- Au<sub>2</sub>AgMg<sub>3</sub>Y<sub>3</sub> in P-62m, #189, (11-21) face, terminated by 2 Au, with 2 Y beneath: r2SCAN WF 3.52 eV
- cubic Laves phase Ir<sub>2</sub>La, (110) face, terminated by half a plane of Ir, with LaIr beneath: r2SCAN WF 3.78 eV
- Mo<sub>2</sub>V<sub>5</sub> in C2/m, #12, (100) face, V-terminated, with Mo, V and V beneath: r2SCAN WF 4.08 eV
- Al<sub>20</sub>Ti<sub>2</sub>Pr in Fd-3m, #227, (111) face, terminated by 3 Al, with 3 Al and 6 Al beneath: r2SCAN WF 4.54 eV
- ZrGe in Pnma, (100) surface, ending in Zr over Ge: r2SCAN WF 2.68 eV
- RhIr5B4 in C2/m, (20-1) surface, ending in Rh over IrB: r2SCAN WF 4.89 eV
- HfZrN2 in P63/mmc, (10-11) surface, ending in half a plane of Hf over Zr: r2SCAN WF 3.14 eV
- Rh<sub>5</sub>Sr<sub>8</sub> in Pm-3m, #221, (110) face, terminated by Sr (out of Sr<sub>4</sub>Rh<sub>2</sub>), with Sr<sub>4</sub>Rh<sub>3</sub> beneath: r2SCAN WF 2.39 eV
- VNbMnSe<sub>4</sub> in Cm, #8, (001) face, V-terminated, with Se beneath: r2SCAN WF 3.62 eV
- Cu<sub>4</sub>Nd<sub>3</sub>Ge<sub>4</sub> in Immm, #71, (001) face, Nd-terminated, with 2 Cu beneath: r2SCAN WF 2.46 eV
- GaIrRuHf in F-43m, #216, (100) face, HfGa-terminated, with RuIr beneath: r2SCAN WF 3.80 eV
- Pd5In3 in Pbam, (010) surface, ending in half a plane of PdIn over Pd: r2SCAN WF 4.42 eV
- PtCr<sub>3</sub>N in P-4m2, #115, (101) face, terminated by 2 Cr, with CrPtN beneath: r2SCAN WF 4.07 eV
- Ti<sub>3</sub>SiN<sub>4</sub> in Pm-3m, #221, (111) face, terminated by N (out of 4 N), with Ti<sub>3</sub>Si beneath: r2SCAN WF 4.61 eV
- V<sub>3</sub>CaSb<sub>4</sub> in Fmmm, #69, (111) face, Sb-terminated, with V and Sb beneath: r2SCAN WF 4.13 eV
- Cu<sub>2</sub>BiBa<sub>2</sub>S<sub>5</sub> in C2/m, #12, (010) face, Cu2BiBa2S5-terminated, with Cu2BiBa2S5 beneath: r2SCAN WF 4.22 eV